Computed values

Within GGA-PBEsol, a phosphorus dopant on an antimony site (site 1 of 7) in In7GaAsSb7 (space group Cm, monoclinic) (1-in-21 replacement) is found to have a calculated HOMO-LUMO gap of 0.000 eV. A (10-10) film of Hf6Sb2As (about 13 Å thick (on the ordered crystal's own axes), with Ti for the outermost Hf) was studied in GGA-PBEsol, where its total magnetic moment per atom equals 0.01 μB/atom. Within optB88-vdW, YScSb2 (space group R-3m) is found to have a DOS within ~0.4 eV of E_F of 0.175 states/eV per atom. Within r²SCAN, a rhenium dopant on a ruthenium site in rutile RuO2 (1-in-8 replacement) (remark: doubtful: the cells may be in different spin or electronic states, so their differences needn't come from the stated change) is found to have an a of 4.512 angstrom, a lattice constant c of 3.114 angstrom and a relative change in mean atomic volume of 1.671 %.